According to r2SCAN+rVV10, K1 Na2 P1 Se4 [P-42_1c, tetragonal] has a CBM effective mass of 0.61 m_e.
At the r2SCAN meta-GGA level, Nb4 Ta4 Ti1 [I4/mmm, tetragonal] shows a logarithmic volume derivative of the magnetic moment of 7.88 and a bulk modulus −V(∂P/∂V) of 176 GPa.
At the r2SCAN meta-GGA level, Ni1 U6 [I4/mcm, tetragonal] shows a worst-axis resistivity scaling figure of merit ρ0 × λ of 18.6 ×10⁻¹⁶ Ω m² and a degree of spin polarization of the current of -1 %.
According to r2SCAN meta-GGA, Cu1 Ga2 Pd8 [Immm, orthorhombic] has a real part of the relative permittivity at 633 nm of -8.3 and an ε2 at 633 nm of 20.
According to r2SCAN meta-GGA, Au5 Ca4 Zn2 [P2/m, monoclinic] has a 5d-projected electron count per Au site in the occupied bands of 9.8, a barycentre of the filled part of the Au 5d band referenced to the Fermi energy of -4.79 eV, a 3d-projected electron count per Zn site in the occupied bands of 10 and a barycentre of the filled part of the Zn 3d band referenced to the Fermi energy of -7.70 eV.
At the r2SCAN+U level, Ba2 O9 P2 V1 [C2/c, monoclinic] shows a B/G of 1.84, a longitudinal speed of sound of 4.91 km/s, a speed of sound (transverse waves) of 2.75 km/s, an average elastic wave velocity vm of 3.07 km/s, a θ_Debye of 368 K and a glass limit of κ_lat of 0.94 W/mK.
At the r2SCAN meta-GGA level, Al7 Cu1 Sr2 [P-4m2, tetragonal] shows a volume-specific absorption cross-section σ_abs/V of a small sphere in H₂O (400–700 nm) of 11 μm²/μm³ and a volume-specific absorption cross-section σ_abs/V of a small sphere in H₂O (700–1350 nm) of 5.1 μm²/μm³.
At the r2SCAN meta-GGA level, Ba2 Ga4 Si3 Zn1 [P-4m2, tetragonal] shows a 5p-projected electron count per Ba site in the occupied bands of 5.9, a barycentre of the filled part of the Ba 5p band referenced to the Fermi energy of -13.87 eV, a 3d-projected electron count per Zn site in the occupied bands of 10, a barycentre of the filled part of the Zn 3d band referenced to the Fermi energy of -7.50 eV, a 4s-projected electron count per Ga site in the occupied bands of 1.3 and a barycentre of the filled part of the Ga 4s band referenced to the Fermi energy of -6.56 eV.
At the r2SCAN meta-GGA level, Co1 Fe1 P2 Sr1 [I-4m2, tetragonal] shows a perceptual lightness L* of 72, an a* (CIELAB colour) of 1, a CIELAB b* of 8 and a C* of 8.
According to r2SCAN meta-GGA, La1 N3 Ta1 [Cm, monoclinic] has a cohesive energy with SOC of 6.51 eV per atom.
At the r2SCAN+rVV10 level, K3 Po2 Se2 Ta1 [Fmm2, orthorhombic] shows a Vzz(Ta) of -7.06 ×10²¹ V/m², an asymmetry parameter η of the Ta EFG tensor of 0.34, a magnitude of e²qQ/h at the Ta site of 541 MHz, a maximum tantalum nuclear quadrupole resonance (NQR) frequency of 115 MHz, a Vzz(Po) of -19.2 ×10²¹ V/m² and an asymmetry parameter η of the Po EFG tensor of 0.91.
At the r2SCAN+rVV10 level, La2 Pu1 Rb3 S6 [C2/m, monoclinic] shows a dNN(Pu–S) of 2.83 Å, a dNN(La–S) of 2.90 Å and a dNN(Rb–S) of 3.33 Å.
At the r2SCAN meta-GGA level, C1 Mn2 [P-31m, trigonal] shows an ε2^inter(3 eV) of 13 and an ε2^inter(5 eV) of 9.1.
At the r2SCAN meta-GGA level, Nb1 Rh4 Sc3 [P4/mmm, tetragonal] shows a perceptual lightness L* of 76, an a* (CIELAB colour) of 4, a CIELAB b* of 14 and a C* of 15.
According to r2SCAN meta-GGA, In3 Pt12 Zr1 [P4/mmm, tetragonal] has a calculated band gap of 0.00 eV.
At the r2SCAN meta-GGA level, Ba2 Ga1 Zn4 [P2_1/m, monoclinic] shows a density of electronic states at εF of 0.60 per eV per atom.